Calculated properties

With r2SCAN, we obtain for Be₃AlH₉ (Cc) a Bader volume averaged over Be sites of 2.1 Å³, a Bader volume averaged over Al sites of 4.5 Å³ and a Bader volume averaged over H sites of 11.0 Å³.